We ran harmonic transition-state theory on optB88-vdW//rev-vdW-DF2 on (CH3)3CNH2* decomposition to CH3C(CH2)(CH3)NH2* and H* on the (110) face of molybdenum carrying 2.3 acetylacetonate groups per square nanometer (1.75 nm² cell, acac: acetylacetonate) (remark: the same calculation in rev-vdW-DF2 missed its lab check on clean surfaces' barriers; the layer has a lower arrangement that the search missed; any barrier to entering the layer is left out; may be too fast, as any rise to the separated fragments isn't counted) and found that its log10 of the reactive sticking coefficient at 300 °C, neglecting site blocking by the layer is -3.1.